First-principles data

LiRh3 (space group Imm2) | r2SCAN meta-GGA | G-modulus 92 GPa | Young's modulus E 240 GPa
BaSc2O4 (space group C2/c) | r2SCAN+U ΔSCF, scaled to measurement | predicted lowest Ce³⁺ 4f → 5d excitation energy 3.70 eV
Ta4NiAl (space group P4/mcc), (111) surface, no spin | r2SCAN meta-GGA | WF 4.18 eV
V5CAs3(10-10) surface (space group P63/mcm) | r2SCAN meta-GGA | surface energy per unit area 1.37 J/m2
V2B3 (space group Cmcm) | r2SCAN+rVV10 | enthalpy of formation -0.86 eV atom⁻¹; vs experimental value: formation enthalpy -345.18 kJ/mol (298 K)
CuCrAs2S6 (space group P21/c) | r2SCAN+rVV10 (remark: the magnetic order is undecided) | net magnetic moment μ 0.30 μ_B/atom
Mn3Fe(110) surface (space group Pmmm) | r2SCAN meta-GGA | r²SCAN ΔE_ads(O) -1.426 eV
KInSe2 (space group I-42d) | r2SCAN meta-GGA | crystal density 3.95 g/cc | decomposition energy (negative if stable) 36 meV per atom | cohesive energy 3.16 eV atom⁻¹
Sr5Bi2O2 (space group P4/mmm) | r2SCAN+rVV10 (remark: with most of the surface rearranged) | Wulff shape elongation 1.2 | Wulff shape flatness 1 | Wulff area ratio A_{hkl}/A_total for the dominant form 50 % | weighted surface energy γ̄ (Wulff shape) 0.76 J/m2 | formation energy of a 5 nm nanoparticle -1.800 eV atom⁻¹ | Wulff crystal sphericity 0.96
Na3Sr2TaO6 (space group Fddd), neutral oxygen vacancy defect, O-rich chemical potentials | r2SCAN meta-GGA | E_f 6.54 eV
LuScSiO5 (space group C2/c) | r2SCAN meta-GGA | volume per atom 12.1 A^3/atom
Sc6FeAs2 (space group P-62m) | DFT (PBEsol) | enthalpy of formation -0.75 eV atom⁻¹